Calculated properties

monoclinic hafnium oxide, pair made of a substitutional C impurity at the O site and a substitutional N impurity at the O site (CO–NO), energetically preferred configuration in each charge state by r2SCAN (remark: its two charges lie on unlike sites or axes; not checked against measurements) -> ε(+2/+1) − Ev 2.47 eV, dε(+2/+1)/dP, referenced to the VBM 0 meV/GPa, pressure coefficient of the depth of the (+2/+1) charge transition level below the conduction band edge 6 meV/GPa
4H-silicon carbide, Si-on-C antisite (SiC), energetically preferred configuration in each charge state by HSE06 (remark: not checked against measurements) -> ε(+1/0) − Ev 0.38 eV, dε(+1/0)/dP, referenced to the VBM 6 meV/GPa, pressure coefficient of the depth of the (+1/0) charge transition level below the conduction band edge -4 meV/GPa
Ge on S's site in free-standing monolayer 2H-MoS2 by rev-vdW-DF2 (remark: such values missed their lab check) -> ε(+1/0) − Ev 0.03 eV, Ec − ε(+1/0) 1.70 eV, defect level ε(+1/0) with respect to the vacuum level -6.13 eV, ε(0/-1) − Ev 1.15 eV, Ec − ε(0/-1) 0.58 eV, defect level ε(0/-1) with respect to the vacuum level -5.01 eV
silicon (Si), pair made of substitutional Au and substitutional C (AuSi–CSi), total magnetization (μB): 1 for q = 0, 2 for q = -1 by r2SCAN (remark: the spin is unsure; this method missed its lab check) -> ε(0/-1) − Ev 0.43 eV, Ec − ε(0/-1) 0.35 eV
alpha-alumina, substitutional Y impurity at the Al site (YAl) by HSE06 (remark: the host's gap may be too narrow) -> ε(+1/0) − Ev 0.36 eV, Ec − ε(+1/0) 7.75 eV
ordered Ga₀.₁₂₅Al₀.₈₇₅N [Cm], substitutional B impurity at the Ga site (BGa), chemically ordered alloy by r2SCAN with HSE06 band edges + a polaron self-interaction correction (remark: may be too deep; a charge may not be stable; the host's gap may be too narrow) -> ε(+1/0) − Ev 0.08 eV, Ec − ε(+1/0) 5.15 eV
β-silicon nitride, interstitial P atom (Pᵢ) by r2SCAN with HSE06 band edges (remark: a lower state may be missing; the host's gap may be too narrow) -> ε(+2/+1) − Ev 1.59 eV, Ec − ε(+2/+1) 4.17 eV, ε(+1/0) − Ev 2.49 eV, Ec − ε(+1/0) 3.28 eV, ε(0/-1) − Ev 3.21 eV, Ec − ε(0/-1) 2.56 eV
monoclinic zirconia [P2₁/c], substitutional Te impurity at the O site (TeO), on O bonded to 4 Zr at 2.21 Å on average, magnetization 0 μB per cell at charge +6 and 1 μB per cell at charge +5 by HSE06 (remark: it has rearranged away from the named sites; one charge is never the lowest (negative U); an unsure charge correction) -> ε(+6/+5) − Ev 1.50 eV, Ec − ε(+6/+5) 3.79 eV
α-quartz SiO2 [P3221], interstitial N, net spin 0 μB at charge +1 and 1 μB at charge 0 by r2SCAN (remark: this method missed its lab check) -> ε(+1/0) − Ev 1.44 eV, Ec − ε(+1/0) 5.16 eV
B3 aluminum phosphide, interstitial Ti atom (Tiᵢ) by HSE06 (remark: a lower state may be missing; less sure for a partly filled d or f shell; this method missed its lab check) -> ε(+2/+1) − Ev 0.90 eV, Ec − ε(+2/+1) 1.38 eV
indium gallium zinc oxide (ZnInGaO₄) [R3m], substitutional Si impurity at the Ga site (SiGa) by DD-RSH-CAM + a hydrogenic model with r2SCAN's band mass (remark: the host's gap may be too wide; this method missed its lab check) -> ε(+1/0) − Ev 4.44 eV, Ec − ε(+1/0) 0.03 eV
gallium nitride (GaN), native Ga interstitial (Gaᵢ), energetically preferred configuration in each charge state by HSE06 (remark: not checked against measurements) -> ε(+3/+2) − Ev 1.93 eV, dε(+3/+2)/dP, referenced to the VBM 18 meV/GPa, pressure coefficient of the depth of the (+3/+2) charge transition level below the conduction band edge 20 meV/GPa
ferroelectric LiTaO3 [R3c], interstitial Ni by DD-RSH-CAM (remark: a lower state may be missing; less sure for a partly filled d or f shell; this method missed its lab check) -> ε(+4/+3) − Ev 1.22 eV, Ec − ε(+4/+3) 5.40 eV, ε(+3/+2) − Ev 1.55 eV, Ec − ε(+3/+2) 5.07 eV, ε(+2/0) − Ev 6.35 eV, Ec − ε(+2/0) 0.28 eV
O2 on S's site in free-standing monolayer 1T-HfS2 by r2SCAN+rVV10+SOC (remark: the same atoms are lower as another defect; one charge is never the lowest in HSE06 (negative U); such values missed their lab check) -> ε(+2/+1) − Ev -0.28 eV, Ec − ε(+2/+1) 1.84 eV, defect level ε(+2/+1) with respect to the vacuum level -6.92 eV, ε(+1/0) − Ev -0.57 eV, Ec − ε(+1/0) 2.14 eV, defect level ε(+1/0) with respect to the vacuum level -7.21 eV